Simulation summary

Crystal  Space group  System  Method  Formation energy of interstitial H⁺ at the valence-band top, from H2 gas, by DD-RSH-CAM [eV]
trirutile magnesium antimonate  -  interstitial H atom  the study of a defect in DD-RSH-CAM (with r2SCAN+rVV10's lattice and size correction)  -3.11
SbO(PO4)  P4/n, tetragonal  interstitial H atom  the study of a defect in DD-RSH-CAM (with r2SCAN+rVV10's lattice and size correction)  -3.96
Na2Sn3O7  P-1, triclinic  interstitial H atom  the study of a defect in DD-RSH-CAM (with r2SCAN+rVV10's lattice and size correction)  -4.23